Simulation summary

## Y3PdAl2 (space group P4/mmm)
r2SCAN meta-GGA results
nearest neighbours (Y–Pd): 3.04 Å
nearest neighbours (Y–Al): 3.12 Å